Calculated properties

Task: estimate the HSE06 result for Rb4Cd4O2SeS3 (No. 1).
Answer: mixing enthalpy with respect to C2/m Rb2Cd2OSe2 and C2/m Rb2Cd2OS2 1.569 meV/atom